Simulation summary

amorphous InGaZnO4 quenched at 3 K/ps, O atom (of a hydroxyl; neighbours Ga at 1.97 Å (which has 4 O), In at 2.23 Å (5 O), In at 2.58 Å (6 O); H at 0.993 Å; 0.99 Å from the defect) at interstitial H (charge -1; as a hydroxyl; nearest metals Ga at 2.3 Å, Ga at 2.5 Å, In at 2.7 Å, In at 2.9 Å and Ga at 2.9 Å) by r2SCAN (remark: not checked against measurements; a learned potential made the glass; it may ionize in a larger cell; metals trap two of the electrons, and in HSE06 such forms are almost never as stable as charge +1; includes a lasting rearrangement of the glass; without the cell's charged background, about 0.2 eV higher per unit of positive charge; with the core hole its sign may differ) -> O 1s XPS binding energy shift (initial-state approximation) referenced to the mean of all O sites in the defect-free film 1.23 eV, initial-state oxygen 1s core-electron binding energy minus that of the same atom without the defect 0.38 eV
amorphous InGaZnO_x (In/Ga/Zn molar ratio 3/1/1), O atom (bonded to 1 In and 2 Ga; 2.23 Å from the defect) at an O vacancy (charge +2; the missing O was bonded to 3 In and 1 Ga; nearest metals Ga at 2.1 Å, In at 2.5 Å, In at 2.5 Å, In at 2.7 Å and In at 3.3 Å) by r2SCAN (remark: not checked against measurements; a learned potential made the glass; without the cell's charged background, about 0.2 eV higher per unit of positive charge; with the core hole its sign may differ) -> O 1s XPS binding energy shift (initial-state approximation) referenced to the mean of all O sites in the defect-free film 0.14 eV, initial-state oxygen 1s core-electron binding energy minus that of the same atom without the defect -0.07 eV
amorphous In-Ga-Zn oxide (In:Ga:Zn = 1:2:1), O atom (bonded to 2 In and 2 Ga; 2.73 Å from the defect) at interstitial H (charge -1; as H on metal; nearest metals Ga at 1.5 Å, Ga at 2.7 Å, In at 2.8 Å, Ga at 3.0 Å and Ga at 3.0 Å) by r2SCAN (remark: not checked against measurements; a learned potential made the glass; usually not the lowest form at this charge; includes a lasting rearrangement of the glass; without the cell's charged background, about 0.2 eV higher per unit of positive charge; with the core hole its sign may differ) -> O 1s XPS binding energy shift (initial-state approximation) referenced to the mean of all O sites in the defect-free film 0.67 eV, initial-state oxygen 1s core-electron binding energy minus that of the same atom without the defect -0.01 eV
amorphous In-Ga-Zn oxide (In:Ga:Zn = 4:2:3), O atom (bonded to 1 In, 1 Ga and 1 Zn; 3.18 Å from the defect) at an O vacancy holding one H (charge +1; as H on metal; the missing O was bonded to 1 In, 1 Ga and 2 Zn; nearest metals Zn at 1.9 Å, Zn at 2.0 Å, Ga at 2.9 Å, Ga at 3.0 Å and In at 3.7 Å) by r2SCAN (remark: not checked against measurements; a learned potential made the glass; includes a lasting rearrangement of the glass; without the cell's charged background, about 0.2 eV higher per unit of positive charge; with the core hole its sign may differ) -> O 1s XPS binding energy shift (initial-state approximation) referenced to the mean of all O sites in the defect-free film -0.28 eV, initial-state oxygen 1s core-electron binding energy minus that of the same atom without the defect 0.23 eV